When interstitial H at the interfaces of Si₃N₄ on both polar surfaces of Al₀.₂₅Ga₀.₇₅N (1.2 Å into the Al0.25Ga0.75N from interface 1, the metal face, (0001), of Al0.25Ga0.75N against Si3N4, bonded to 1 N at charge +1, bonded to 2 Al + 1 Ga at charge -1) is calculated with TASK (remark: one site in one model; a metastable level in HSE06; the H stays a proton, with its electrons on the stack's own atoms; the same calculation in HSE06 missed its lab check), the +1/0 trap level above the Al₀.₂₅Ga₀.₇₅N valence band edge is 3.48 eV.